{"formula": "Na2Ni3O6", "sg": "P-1", "xc": "r2SCAN+U", "E_form [eV/atom]": -1.2}
{"formula": "cubic Tc₂La₂O₇", "sg": "Fd3̄m, no. 227", "xc": "DFT (r2SCAN)", "E_form [eV/atom]": -2.7}
{"formula": "Mg3PtN", "sg": "Pm-3m", "xc": "DFT (r2SCAN)", "E_form [eV/atom]": -0.7}
{"formula": "trigonal Hg₂PbFr₃F₉", "sg": "P3̄m1, no. 164", "xc": "DFT (r2SCAN)", "E_form [eV/atom]": -2.3}
{"formula": "M'-TaTbO₄", "xc": "DFT (r2SCAN)", "E_form [eV/atom]": -3.6}
{"formula": "NaCuHg2F8", "sg": "Cmmm", "xc": "DFT (r2SCAN)", "E_form [eV/atom]": -1.9}
{"formula": "rhombohedral Th₃CeLa₄N₈", "sg": "R3̄m, no. 166", "xc": "DFT (r2SCAN)", "E_form [eV/atom]": -1.7}
{"formula": "RbYSiO4", "sg": "P21/m", "xc": "DFT (r2SCAN)", "E_form [eV/atom]": -3.1}
{"formula": "La4Te3", "sg": "I-43d", "xc": "r2SCAN+rVV10", "E_form [eV/atom]": -1.6}
{"formula": "orthorhombic Sn₅Sc₂", "sg": "Pmmn, no. 59", "xc": "DFT (r2SCAN)", "E_form [eV/atom]": -0.4}
{"formula": "orthorhombic CrV₃B₄", "sg": "Pmm2, no. 25", "xc": "DFT (r2SCAN)", "E_form [eV/atom]": -0.8}
{"formula": "orthorhombic CaSr₁₂Ba₅", "sg": "Cmmm, no. 65", "xc": "DFT (r2SCAN)", "E_form [eV/atom]": 0.0}